r2SCAN+U shifted to the HSE06 gap gives triclinic Cr(SO4)F [No. 2] a long-wavelength refractive index of 1.72, an electronic contribution to the dielectric constant of 2.97, an index of refraction n for 589 nm light of 1.75, a birefringence in the long-wavelength limit of 0.052, an optical anisotropy Δn (589 nm) of 0.061 and a ν_d of 41.
r²SCAN gives Ni12Sn3Bi [P4/mmm] an E_f of -0.04 eV/atom.
r²SCAN predicts that rhombohedral CaNiRh2Ga4 [No. 166] has a calculated bandgap of 0.00 eV.
r2SCAN shifted to the HSE06 gap + SOC predicts that monoclinic Na3PaI2Cl6 [No. 12] has a long-wavelength refractive index of 1.83, an electronic contribution to the dielectric constant of 3.35, an index of refraction n for 589 nm light of 1.99, a birefringence in the long-wavelength limit of 0.045, an optical anisotropy Δn (589 nm) of 0.176 and a lowest photon energy with direct absorption coefficient α_dir ≥ 1 μm⁻¹ of 1.92 eV.
r²SCAN predicts that orthorhombic Sc3Cu3Zn8 [No. 71] has a R at λ = 450 nm of 48 %, a R at λ = 550 nm of 57 %, a R at λ = 633 nm of 66 % and a R at λ = 650 nm of 67 %.
r²SCAN gives tetragonal Y2AgAu4Ga3 [No. 115] an average QTAIM atomic volume of Y of 16.7 Å3, an average QTAIM atomic volume of Ag of 19.6 Å3, an average QTAIM atomic volume of Au of 24.8 Å3 and an average QTAIM atomic volume of Ga of 15.8 Å3.
r²SCAN gives tetragonal Mg4Pt5In [No. 123] an E_f of -0.82 eV/atom.
r²SCAN predicts that rhombohedral AgCrSe2 [No. 166] has a V_zz(Se) of 2.58 ×10²¹ V/m² and a η_Q(Se) of 0.00.